Computed values

Compound, Space group, Functional, Result
CsCuTeBr6, C2, r²SCAN+rVV10, hole effective mass along the b axis 13 mₑ; m* of holes at 9° from the a-axis 23 mₑ
francium vanadium molybdenum oxide FrVMo2O8, P-3m1, r²SCAN+U, hole eff. mass (ab plane) 3.8 mₑ